Crystal  Space group  Method  Remark  ΔE_f [eV per atom]  expt.
cubic Sn₈CdZn₃  Pm3̄m, #221  DFT-LDA  -  0.14  -
trigonal Al₃RhPd₂  P3̄m1, #164  LAK  doubtful: it includes the strain energy of another functional's geometry  -0.83  -
Y2Co2RhPb  C2/m  vdW-DF-cx  doubtful: it includes the strain energy of another functional's geometry  -0.26  -
Ba3GeO5  P-43m  rVV10  -  -2.63  -
rucklidgeite (PbBi2Te4)  R-3m  r2SCAN+rVV10  -  -0.33  formation enthalpy -168.5 kJ/mol, or -0.2495 eV/atom (298 K)
Y2LuGaN  P4/mmm  PET-MAD-S 1.6 (machine-learned potential)  -  -1.15  -
orthorhombic Y₄S₃O₄  Amm2, #38  r²SCAN  -  -3.19  -
cubic InNiZnSc  F4̄3m, #216  TPSS  -  -0.36  -
NaAlHf2O6  R3  GGA-PBEsol  -  -3.10  -
CaAgIn  I4/mmm  DFT-LDA  -  -0.41  -
monoclinic InBiTe₃  P2₁/m, #11  optB86b-vdW  doubtful: it includes the strain energy of another functional's geometry  -0.21  -
cubic barium aluminum tantalate  Fm3̄m, #225  r²SCAN  -  -3.30  -
hexagonal Cd₄AuZr  P6/mmm, #191  vdW-DF-C09  -  -0.12  -
monoclinic ZrCaGe₂O₇  C2, #5  r2SCAN+D3(BJ)-ATM  doubtful: it includes the strain energy of another functional's geometry  -2.71  -
monoclinic Au₃AgFr₄S₄  C2/m, #12  r²SCAN  -  -0.86  -
LaNi2Ge  R-3m  rev-vdW-DF2  -  -0.59  -
tetragonal Mg₄AsSe₂Cl  I4/mmm, #139  GGA-PBEsol  -  -1.14  -
orthorhombic SnAlTa  Imma, #74  vdW-DF-cx  doubtful: it includes the strain energy of another functional's geometry  0.09  -
orthorhombic SnCuAu₄  Cmmm, #65  GGA-PBEsol  -  -0.03  -
trigonal Ta₅NbC₆  P3̄m1, #164  r2SCAN-L  doubtful: it includes the strain energy of another functional's geometry  -0.68  -
monoclinic Ti₂TaZrSi₄  Pm, #6  PET-OMAD-S (machine-learned potential)  -  -0.81  -
cubic PdTiGe  F4̄3m, #216  PET-OMat-S (machine-learned potential)  -  -0.62  -
orthorhombic Hg₂MgS₃  Immm, #71  r²SCAN  -  -0.57  -
orthorhombic AlGaCuTi  Pmmm, #47  GGA-PBEsol  -  -0.42  -
Cu2InGaSe4  I-4  rVV10  doubtful: it includes the strain energy of another functional's geometry  -0.41  -
trigonal Ge₅Si₂C  P3m1, #156  DFT-LDA  -  0.30  -
Al3RhGa2  Immm  optB86b-vdW  doubtful: it includes the strain energy of another functional's geometry  -0.28  -
orthorhombic GaInS₃  Cmc2₁, #36  MACE-MPA-0+D3(BJ) (machine-learned potential)  -  -0.74  -
cubic Rh₇Ti  Fm3̄m, #225  DFT-LDA  -  -0.34  -
monoclinic Bi₂Ba₂O₂Te₃  C2/m, #12  r2SCAN+D3(BJ)  doubtful: it includes the strain energy of another functional's geometry  -1.58  -
Y4LiZn  P4/mmm  GGA-PBEsol  -  -0.06  -
tetragonal Al₅PtNi₄  P4/mmm, #123  HSE  -  -0.80  -